DFT results

Formula	System	Theory	Remark	+1/-1 trap level above the SnO valence band edge [eV]
an O vacancy with added F near the interface of amorphous Al2O3 on SnO(001)	1.1 Å into the amorphous Al2O3 from interface 1	TASK	one site in one model; includes a wider rearrangement of the stack; the same calculation in HSE06 missed its lab check	0.14